{"compound": "amorphous In-Ga-Zn-O (In:Ga:Zn = 5:1:6)", "system": "O atom (neighbours Zn at 1.93 Å (which has 4 O), In at 2.03 Å (6 O), In at 2.25 Å (6 O)), pristine structure from quench run 4, 1 eV line broadening, absolute energy scale set by the measured peak of ZnO", "method": "LAK with a full core hole on r2SCAN geometries", "remark": "such values missed their lab check; a learned potential made the glass", "O K-edge onset energy (σ = 0.25 Mb) [eV]": 531.06, "E_centroid (O K-edge XAS, 528–548 eV) [eV]": 538.22, "X-ray absorption peak energy Ep (O K edge, 1st of 2 peaks) [eV]": 534.1, "hν at the 2nd of 2 O K-edge absorption maxima [eV]": 538.2}
{"compound": "amorphous In₂O₃", "system": "O atom (bonded to 4 In at 2.11 to 2.23 Å), non-defective cell, melt-quench realization 4", "method": "r2SCAN with semicore states", "remark": "such values missed their lab check; a learned potential made the glass", "NQCC C_Q for ¹⁷O [MHz]": 1.87}
{"compound": "amorphous In-Ga-Zn-O (In:Ga:Zn = 4:2:3)", "system": "O atom (bonded to 4 In; 3.18 Å from the defect) at an O vacancy (charge 0; the missing O was bonded to 2 In, 1 Ga and 1 Zn; nearest metals In at 1.7 Å, Zn at 1.9 Å, In at 2.5 Å, Ga at 2.6 Å and Zn at 3.5 Å)", "method": "LAK on r2SCAN geometries", "remark": "such values missed their lab check; a learned potential made the glass; it may ionize in a larger cell", "NQCC C_Q for ¹⁷O [MHz]": 1.40}
{"compound": "alpha-Al₂O₃", "space_group": "R-3c", "system": "complex of H in an interstitial position and an Al vacancy (Hᵢ–V_Al), charge -2, C1 symmetry, local vibrational mode: the 2nd highest of 3, a bend or wag of H across its bond to O", "method": "r2SCAN", "mode kinetic energy fraction on the defect H": 0.86, "fractional contribution to the kinetic energy of the mode from one oxygen atom located 0.99 Å from the defect hydrogen": 0.08, "angle between the c axis and the displacement of the defect H atom [°]": 41}
{"compound": "Al3 Sc1", "space_group": "Pm-3m", "system": "C atoms dispersed at random in the lattice interstices, defect-to-lattice-site ratio 2.9:100, frozen ions, orientationally averaged", "method": "LDA + Kubo-Greenwood on PBEsol geometries", "remark": "not checked against measurements", "residual electrical resistivity [μΩ-cm]": 30.6, "ratio of residual resistivity ρ0 to defect content [μΩ cm per % of sites]": 11}
{"compound": "amorphous In-Ga-Zn oxide (In:Ga:Zn = 1:3:2)", "system": "O atom (bonded to 1 Ga and 2 Zn; 3.28 Å from the defect) at interstitial H (charge +1; as a hydroxyl; nearest metals Zn at 2.4 Å, In at 2.4 Å, Zn at 2.5 Å, Zn at 2.7 Å and Zn at 2.7 Å)", "method": "r2SCAN", "remark": "such values missed their lab check; a learned potential made the glass", "NQCC C_Q for ¹⁷O [MHz]": 4.19, "quadrupolar asymmetry parameter ηQ": 0.59}
{"compound": "bare W(110)", "system": "reaction toluidine → C7H8N* + H* (by N-H scission; toluidine = p-toluidine), 1.13 nm² cell", "method": "r2SCAN+rVV10", "dTS(N–H) of the bond cleaved in the reaction [Å]": 1.38, "lower bound on ν_imag of the transition state [cm^-1]": 1383}
{"compound": "gaseous SeCl2", "system": "name: selenium dichloride", "method": "CCSD(T)//ωB97X-D3(BJ)", "adiabatic electron affinity (EA_a) [eV]": 2.37}
{"compound": "tetragonal WSi₂", "space_group": "I4/mmm", "method": "RPBE + Boltzmann transport", "remark": "the same calculation in r2SCAN missed its lab check", "electron-phonon resistivity at 673 K along [100] [μΩ-cm]": 38.0, "c-axis phonon-limited resistivity at 673 K [μΩ-cm]": 24.7, "ρph,avg at 673 K (average over directions) [μΩ-cm]": 32.2}
{"compound": "amorphous InZnO_x (In/Zn = 1/1)", "system": "In atom (bonded to 5 O at 2.05 to 2.28 Å), non-defective cell, melt-quench realization 1", "method": "HSE06 on r2SCAN geometries", "remark": "such values missed their lab check, which had only other elements; a learned potential made the glass", "quadrupole coupling constant C_Q of ¹¹⁵In [MHz]": 193}
{"compound": "bare amorphous InGaZnO4", "system": "surface Zn atom (bonded to 4 O; 1.8 Å below the adsorbate-free surface's top heavy atom) beside reacted AlMe2Cl (split into CH3AlCl (on O) and CH3 (on O)), coverage 0.86 per nm²", "method": "r2SCAN ΔSCF on r2SCAN+rVV10 geometries", "remark": "its lab check passed, but had no case like this; one small patch, and a learned potential made the glass; other products may be lower", "Zn 2p3/2 chemical shift referenced to the substrate's own Zn 2p3/2 line [eV]": 0.15, "Zn 2p3/2 CLS in the initial-state approximation, relative to the substrate peak [eV]": 0.04, "final-state term of ΔEB(Zn 2p3/2) relative to the substrate peak [eV]": 0.11}
{"compound": "orthorhombic antipolar Hf₀.₅Zr₀.₅O₂ (space group No. 61, Pbca) containing tin on 12.5% of its cation sites", "system": "fully relaxed Hf₁₄Zr₁₄Sn₄O₆₄ supercell, one special quasi-random structure", "method": "r2SCAN", "remark": "not checked against measurements", "ΔE vs. Pca2_1 [meV per formula unit]": -6.9}
{"compound": "reactant complex of the gas-phase reaction CH3CH2OH + Si(OH)3(Si(OH)3) → SiH(OH)3 + Si(OH)3(OCH2CH3)", "system": "singlet; second reactant: a molecular model of an oxygen vacancy, which is an Si-Si bond; surface modeled: silica", "method": "ωB97X-D3(BJ)", "d(Si–O) for the bond formed by the reaction [Å]": 3.59, "Mayer bond order (MBO) of the Si–O bond created during the reaction": 0.02}
{"compound": "Al", "space_group": "Fm-3m", "system": "freestanding (111) thin film (t = 1.15 nm), 5 atomic planes, ordered array of 7.3 N adatoms per nm² on the upper surface, at 300 K, current flow in the [10-1] direction", "method": "PBEsol on rescaled r2SCAN geometries", "remark": "not checked against measurements", "ballistic-limit G/W [G₀/nm]": 11.3, "Sharvin conductance per unit area [×10¹⁵ S/m²]": 0.753, "ballistic conductance per unit area normalised by its bulk value": 0.517, "bulk-normalized conductivity (CRTA, same τ as bulk)": 0.286, "ballistic conductance normalised by that of the bare film for the same transport direction": 0.549}
{"compound": "bilayer GaS (parallel, AbbA BccB stacking)", "system": "bottom-up stacking notation, uppercase anions, clamped-ion calculation with symmetric dual-gate doping and 300 K carriers", "method": "rev-vdW-DF2", "remark": "not checked against measurements", "layer-resolved carrier fraction (layer 1 from the bottom, ne = 0.3×10¹³ cm⁻²)": 0.52, "layer-resolved carrier fraction (layer 2 from the bottom, ne = 0.3×10¹³ cm⁻²)": 0.48, "layer-resolved carrier fraction (layer 1 from the bottom, ne = 1×10¹³ cm⁻²)": 0.51, "layer-resolved carrier fraction (layer 2 from the bottom, ne = 1×10¹³ cm⁻²)": 0.49, "layer-resolved carrier fraction (layer 1 from the bottom, ne = 3×10¹³ cm⁻²)": 0.50, "layer-resolved carrier fraction (layer 2 from the bottom, ne = 3×10¹³ cm⁻²)": 0.50}
{"compound": "second intermediate in the aqueous cleavage of the Si-O bond of Si(OH)3-OSiH3 (a cluster model of SiO2) by HF with acetic acid", "system": "3 further explicit waters, etchant at 1 mol/L, its parts already together, associative path; at this point: adduct", "method": "ωB97M-V/SMD//B3LYP-D4", "remark": "a structure keeps a stray imaginary mode", "Si-O WBO (bond to leaving group)": 0.68, "IAO net charge q(Si) of the central atom [e]": 1.92, "leaving O atom charge (IAO) [e]": -1.03, "Wiberg bond index of the newly formed Si–F bond": 0.51}
{"compound": "reaction Ti(N(CH3)2)(NH)* → Ti(N(CH3)2)N* + H* on N/Ti-terminated TiN(100)", "method": "harmonic transition-state theory on RPBE//rev-vdW-DF2", "remark": "the barrier may be too low, as DFT didn't follow the whole path", "log10 of the forward rate coefficient in s⁻¹ at 200 °C": 2.9, "log10 of the forward rate coefficient in s⁻¹ at 300 °C": 4.6, "log10 of the forward rate coefficient in s⁻¹ at 400 °C": 5.8, "log10 kb (s⁻¹ per site, unit coverages) at 300 °C": 12.0}
{"compound": "pristine NiAl(110)", "system": "F atom (bonded to Ti) of intact adsorbed TiF4, coverage = 1.08/nm2", "method": "r2SCAN on r2SCAN+rVV10 geometries", "F Bader charge (ground state) [e]": -0.64, "Bader charge of F with the core hole (hole charge included) [e]": 0.01, "change in adsorbate Bader electron population from the ground state to the core-hole state (overestimates electron transfer)": 0.66}
{"compound": "Re-for-Ta substitution in amorphous Ru₅₀Ta₅₀", "system": "mean across local environments, one per site", "method": "r2SCAN", "remark": "not checked against measurements; a learned potential made the glass; only 2 sites gave a value; sites were chosen for an easy hop of the host's atom", "vacancy-mediated migration barrier into an adjacent Ta vacancy [eV]": 1.66}
{"compound": "monoclinic HfO₂", "space_group": "P2₁/c", "system": "Ca atom occupying a Hf lattice site (CaHf), lowest-energy configuration for each charge state", "method": "HSE06", "remark": "a doubtful state; not checked against measurements", "E(0/2−) - E_VBM [eV]": 1.23, "pressure dependence of the (0/-2) level above EV, d(ET − EV)/dP [meV/GPa]": 9, "pressure coefficient of the (0/-2) transition level relative to the conduction band, as depth below the CBM [meV/GPa]": -8}
{"compound": "a-In-Ga-Zn-O (In:Ga:Zn = 4:1:1) containing an O_i defect", "system": "site that forms a peroxide in charge state 0, with one O bonded to In at 2.16 and 2.18 Å and the other to Zn at 2.07 Å and In at 2.32 and 2.40 Å", "method": "HSE06", "remark": "a learned potential made the glass; not checked against measurements, and a related check on crystals missed; the RPA puts such levels lower in energy; one site in one model", "E_CBM - E(0/2−) [eV]": 0.92}
{"compound": "gaseous P(SiH3)", "system": "name: (silyl)phosphorus", "method": "r2SCAN-D4//ωB97X-D3(BJ)", "remark": "not checked against measurements", "vertical IE [eV]": 9.68, "adiabatic ionization energy (rearranged cation) [eV]": 8.08, "vertical electron affinity (VEA) [eV]": 1.46, "adiabatic electron affinity (EA_a) [eV]": 1.65, "E(neutral) − E(anion) at the anion's equilibrium geometry [eV]": 1.75}
{"compound": "hydrogen-covered Si(001) with a (2×1) reconstruction", "system": "reaction SiH3CH3(g) + H* → SiH2CH3* + H2(g) (exchange with a surface group; the two bonds swap partners) at a surface Ge atom next to Si, calculated in a cell of 2.36 square nanometers", "method": "RPBE//r2SCAN+rVV10", "remark": "not checked against measurements; a state may be no true minimum", "net energy change for adsorption plus surface reaction, starting from separated reactants and excluding product desorption [eV]": -0.06, "desorption energy of the gas-phase product [eV]": 0.02}
{"compound": "a-Al₂O₃ between platinum (111) contacts", "system": "Pt atom (bonded to 9 Pt at 2.70 to 2.84 Å and 2 Al at 2.83 to 2.96 Å; in the electrode's outer plane) in a stack", "method": "r2SCAN", "remark": "one small model of the interface", "Pt Bader charge (ground state) [e]": -0.23}